DFT results

AgAlO2 (space group R-3m) / DFT (PBEsol) / mean electron mass: 0.31 m_e
orthorhombic tridymite (silicon(IV) oxide) (space group C2221, no. 20), +3% strain applied along the [010] axis / DFT (PBEsol) / mean electron mass: 0.56 m_e; vs experiment: SiO2 (amorphous): electron mass 0.5 m_e (film, tunnelling effective mass, thermally grown thin oxide, Fowler-Nordheim tunnelling)